DFT results

With DFT (PBEsol), we obtain for disorder due to antisite defects in cobalt aluminide (CoAl) (Pm-3m) (long-range order parameter S = 0.00 (S = 1 fully ordered, S = 0 fully random), ferromagnetic starting moments) (remark: the lattice partly rebuilt itself on relaxing; a cell changed shape, which a film might not allow) a typical Al–Al NN distance of 2.57 Å, a typical separation of Al from its nearest Co neighbour of 2.38 Å and a typical Co–Co NN distance of 2.44 Å.